Calculated properties

## ordered Mg₀.₅Cd₀.₅S (space group R3m, #160), +1.5% (0001) biaxial strain
r2SCAN results
calculated band gap: 2.4 eV

## ordered In₀.₂₅Al₀.₇₅N (space group Amm2, #38), +1.5% (001) biaxial strain
HSE06 results
calculated band gap: 3.2 eV